Calculated properties

Task: estimate the a learned potential, on a structure that the potential relaxed and DFT didn't result for Ir8Ge [I4/mmm].
Answer: volume after relaxation with a machine-learning interatomic potential instead of DFT 14.10 Å³/atom, formation energy from a machine-learning potential on its own relaxed structure without DFT relaxation 0.075 eV atom⁻¹ and MLIP energy above competing phases (MLIP-relaxed structure, no DFT relaxation) 148 meV per atom

Task: estimate the a learned potential, on a structure that the potential relaxed and DFT didn't result for hexagonal V2MnC [P6_3/mmc].
Answer: volume after relaxation with a machine-learning interatomic potential instead of DFT 11.81 Å³/atom, formation energy from a machine-learning potential on its own relaxed structure without DFT relaxation -0.262 eV atom⁻¹ and MLIP energy above competing phases (MLIP-relaxed structure, no DFT relaxation) 151 meV per atom